| Formula | Symmetry | Case | Functional | Result | lab value |
|---|---|---|---|---|---|
| cobaltite (CoAsS) | - | - | DFT-HSE06 | calculated smallest direct gap 2.12 eV; calculated band gap including spin-orbit coupling 1.76 eV | band gap = 0.6 eV (cobaltite, 298 K) |
| Nb4RhPt3 | P4/mmm | - | DFT-r2SCAN | volume per atom 16.0 Å^3/atom | - |
| Mg3Si9B36C | R3m | - | DFT-HSE06 | calculated smallest direct gap 1.64 eV; calculated band gap including spin-orbit coupling 1.64 eV | - |
| rhombohedral Ce2Fe17N3 | R-3m | - | r²SCAN with spin–orbit coupling | orbital magnetic moment of cerium with spins along c -0.200 μB; orbital magnetic moment of nitrogen with spins along c 0.001 μB; cerium orbital moment m_orb for S ∥ a -0.231 μB; nitrogen orbital moment m_orb for S ∥ a 0.002 μB | - |
| tetragonal Pt5CdSb | P4/mmm | - | DFT-r2SCAN | interband imaginary permittivity ε″ at 3 eV 11; interband imaginary permittivity ε″ at 5 eV 5.5 | - |
| tetragonal La2CuZnAs2O2 | P-4m2 | - | DFT-r2SCAN | mean Bader charge on lanthanum atoms 2.01 e; mean Bader charge on copper atoms 0.19 e; mean Bader charge on zinc atoms 0.52 e; mean Bader charge on arsenic atoms -1.02 e; mean Bader charge on oxygen atoms -1.34 e | - |
| rhombohedral Sc6WO12 | R-3 | - | DFT-HSE06 | calculated VBM–CBM gap 4.68 eV | - |
| monoclinic Ba4GaNbO8 | P21/c | - | r²SCAN shifted to the HSE06 gap | absorption threshold for vertical transitions at α = 1 μm⁻¹ 4.90 eV; calculated optical absorption onset relative to E_g 0.21 eV; absorption threshold for vertical transitions at α = 10 μm⁻¹ 5.24 eV; α_dir(589 nm) 0.00 per μm; ideal solar cell efficiency η (thickness L = 0.5 μm, direct absorption) 0.0 % | - |
| orthorhombic Pd2In | Pnma | - | DFT-r2SCAN | (ρλ)_max (worst transport axis) 23.4 ×10⁻¹⁶ Ω m² | - |
| trigonal CsRbPb2Sb2 | P3m1 | Sb-121 Moessbauer spectrometry | r²SCAN+rVV10 | mean isomer shift δ with respect to InSb -0.46 mm/s | - |
| hexagonal La2RhSi3 | P6/mmm | - | DFT-r2SCAN | Re(ε) at 633 nm 3.9; imaginary part of the dielectric constant at a wavelength of 633 nm 18 | - |
| triclinic C18H17N3OS | P-1 | - | r²SCAN+rVV10 | electron density-of-states effective mass 4.5 m_e; effective density of states in the conduction band at 300 K 2.4e+20 per cm³; energy of the next conduction band above the lowest one 0.13 eV; m_h* 12 m_e; DOS effective mass m*_DOS (holes) 11 m_e; effective valence band density of states (300 K) 9e+20 per cm³ | - |
| hexagonal Eu3WO6Cl3 | P63/m | - | DFT-r2SCAN | E_above_hull 0.0 meV/atom; cohesive energy 5.50 eV atom⁻¹; ρ 7.21 g/cc; formation enthalpy with spin-orbit coupling -2.783 eV atom⁻¹ | - |
| tetragonal Y2AuZn | P4/mmm | - | DFT-r2SCAN | formation energy per atom -0.66 eV atom⁻¹ | - |
| orthorhombic Sc4Bi3Se | Cmmm | - | r²SCAN+rVV10 | L* (CIELAB colour) 70; CIELAB a* (+ red, − green) 0.00; CIELAB yellow-blue coordinate b* -2; chroma in the CIE L*a*b* colour space 2 | - |
| CuCrSnSe4 | Imma | - | DFT-r2SCAN | mean Bader charge on copper atoms 0.48 e; mean Bader charge on chromium atoms 1.27 e; mean Bader charge on tin atoms 1.36 e; mean Bader charge on selenium atoms -0.78 e | - |
| monoclinic W3NiP4 | Pm | - | DFT-r2SCAN | L* (CIELAB colour) 76; CIELAB a* (+ red, − green) 0.00; CIELAB yellow-blue coordinate b* 3; chroma in the CIE L*a*b* colour space 3 | - |
| orthorhombic HfPtSb | Pnma | - | DFT-r2SCAN | shortest Pt–Sb distance 2.73 Å; shortest Hf–Pt distance 2.74 Å | - |
| orthorhombic Rb2Mn3Se4 | Ibam | - | r²SCAN+rVV10 | net magnetic moment μ 0.00 μB per atom | - |
| BaLaAuSe3 | Cmcm | - | r²SCAN+rVV10 | bulk modulus 48 GPa | - |
| monoclinic C20H12Cl4N2 | P21/c | - | r²SCAN+rVV10 | electron density-of-states effective mass 3.5 m_e; effective density of states in the conduction band at 300 K 1.7e+20 per cm³; energy of the next conduction band above the lowest one 0.00 eV; m_h* 5.4 m_e; DOS effective mass m*_DOS (holes) 6.5 m_e; effective valence band density of states (300 K) 4.1e+20 per cm³ | - |
| hexagonal MgAg2Ga | P63/mmc | - | DFT-r2SCAN | principal EFG component V_zz at the Mg site -0.40 ×10²¹ V/m²; EFG asymmetry (Mg) 0.00; magnitude of the Mg quadrupole coupling constant 1.91 MHz; highest nuclear quadrupole resonance frequency of magnesium 0.573 MHz; principal EFG component V_zz at the Ag site -2.05 ×10²¹ V/m²; EFG asymmetry (Ag) 0.00 | - |
| monoclinic PuO2(IO3)2 | P21/c | - | r²SCAN+rVV10 shifted to the HSE06 gap | absorption threshold for vertical transitions at α = 1 μm⁻¹ 3.20 eV; calculated optical absorption onset relative to E_g 0.12 eV; absorption threshold for vertical transitions at α = 10 μm⁻¹ 4.55 eV; α_dir(589 nm) 0.00 per μm; ideal solar cell efficiency η (thickness L = 0.5 μm, direct absorption) 2.0 % | - |
| Sr2CeTa2N6 | I4/mmm | - | DFT-r2SCAN | electron density-of-states effective mass 8.1 m_e; effective density of states in the conduction band at 300 K 5.8e+20 per cm³; energy of the next conduction band above the lowest one 0.18 eV; m_h* 1.1 m_e; DOS effective mass m*_DOS (holes) 3.8 m_e; effective valence band density of states (300 K) 1.8e+20 per cm³ | - |
| Ba2SrInO | P4/mmm | - | r²SCAN+rVV10 | mean Bader charge on barium atoms 1.13 e; mean Bader charge on strontium atoms 1.30 e; mean Bader charge on indium atoms -2.04 e; mean Bader charge on oxygen atoms -1.52 e | - |
| tetragonal Au2ZrSn | I4/mmm | - | DFT-r2SCAN | reflectivity at 450 nm 58 %; reflectivity at 550 nm 62 %; reflectivity at 633 nm 60 %; reflectivity at 650 nm 59 % | - |
| tetragonal MgInCrO4 | P4122 | - | r²SCAN+U | number of electrons in occupied 2p states per O atom 5.1; centroid of the occupied O 2p PDOS (E_VBM = 0) -3.06 eV | - |
| tetragonal NbFe4P2 | P42/mnm | - | DFT-r2SCAN | shortest Fe–P distance 2.25 Å; shortest Nb–P distance 2.74 Å | - |
| trigonal AgZnF6 | P-31c | - | DFT-r2SCAN | principal EFG component V_zz at the F site 25.7 ×10²¹ V/m²; EFG asymmetry (F) 0.17 | - |
| C2H7NS | Cc | - | r²SCAN+rVV10 | formation energy per atom -0.20 eV atom⁻¹ | - |
| orthorhombic RbKPdS2 | Imm2 | - | r²SCAN+rVV10 shifted to the HSE06 gap | a-axis refractive index at 589 nm 2.83; refractive index for 589 nm light polarised parallel to the b-axis 2.42; refractive index at 589 nm for light polarized along c 1.99 | - |
| triclinic C12H17N3O3 | P-1 | - | r²SCAN with spin–orbit coupling | VB spin splitting 0.00 meV; spin-splitting parameter α of the valence band 0.00 eV Å; conduction-band spin splitting Δ_c 0.00 meV; conduction-band spin-splitting coefficient α 0.00 eV Å | - |